Within revPBE, ZrGe2SiO8 [Cmm2] (remark: doubtful: it includes the strain energy of another functional's geometry) is found to have a formation energy of -2.00 eV/atom.
Within r²SCAN+rVV10, TaReAs3 [Cm] (remark: doubtful: it includes the strain energy of another functional's geometry) is found to have a formation energy of -0.27 eV/atom.
Li4NaRb3S4 [P-43m] was studied in PET-OMAD-S+D3(BJ) (machine-learned potential), where its formation energy equals -1.01 eV/atom.
BiNaSeTe [R3m] was studied in PBE, where its formation energy equals -0.64 eV/atom.
Within MACE-MPA-0 (machine-learned potential), HfNiGe2Si2 [F222] is found to have a formation energy of -0.14 eV/atom.
GeSi9 [I-4] was studied in PBE, where its formation energy equals 0.01 eV/atom.
SnZrSr2O6 [P4/mmm] was studied in r²SCAN (remark: doubtful: it includes the strain energy of another functional's geometry), where its formation energy equals -3.06 eV/atom.
K2TaNbO6 [Amm2] was studied in revPBE, where its formation energy equals -2.42 eV/atom.
Within SevenNet-0 (machine-learned potential), Zr4CN2 [I4/mmm] is found to have a formation energy of -1.28 eV/atom.
SnGaKO4 [P6_3] was studied in PBEsol, where its formation energy equals -1.72 eV/atom.
Sn2InTaO6 [P4/mmm] was studied in MACE-MPA-0 (machine-learned potential), where its formation energy equals -1.83 eV/atom.
Within PBEsol, beta-Sn3N4 is found to have a formation energy of 0.15 eV/atom.
Within PET-OMat-S (machine-learned potential), SnPbSSe [Pmm2] is found to have a formation energy of -0.48 eV/atom.
Within PBEsol, Mg2SSe [P3m1] (remark: doubtful: it includes the strain energy of another functional's geometry) is found to have a formation energy of -1.31 eV/atom.
Within SevenNet-l3i5 (machine-learned potential), Ga6RbCs [Cm] is found to have a formation energy of -0.16 eV/atom.
ZnGeO3 [Cm] was studied in PBE, where its formation energy equals -1.39 eV/atom.